First-principles data

[PBEsol] TiCo4Al3 [P4/mmm]: formation energy = -0.61 eV atom⁻¹